First-principles data

1. C2/m NbSb<sub>2</sub>(20-1)/Fm-3m Cu(100), fit 2: r2SCAN+rVV10 W<sub>sep</sub> 2.13 J/m^2, minimum distance across the interface d<sub>min</sub> 2.44 Å, contact potential V<sub>c</sub> 0.290 eV
2. Im-3m Li(111)/P3<sub>1</sub>12 V<sub>6</sub>C<sub>5</sub>(0001): r2SCAN+rVV10 W<sub>sep</sub> 2.96 J/m^2, minimum distance across the interface d<sub>min</sub> 2.07 Å, contact potential V<sub>c</sub> -2.62 eV
3. Pmc21 ScAlN2(100) [wurtzite (11-20)] on Pbca ZnAs(001): r2SCAN+rVV10 W<sub>sep</sub> 1.28 J/m^2, minimum distance across the interface d<sub>min</sub> 1.91 Å, interfacial dipole shift -0.250 eV
4. Fm-3m PbTe(110)/I-42d CuInS<sub>2</sub>(110): r2SCAN+rVV10 W<sub>sep</sub> 0.563 J/m^2, minimum distance across the interface d<sub>min</sub> 2.85 Å, interfacial dipole shift -0.928 eV